{"formula": "one Rh atom on free-standing monolayer 1T-HfS2 with two S vacancies, one in each face and as close as they can be", "case": "where it lands", "xc": "r²SCAN+rVV10", "remark": "the spin state depends on the k-mesh", "Hirshfeld moment of Rh [μB]": 0.01, "net spin moment [μB]": 1}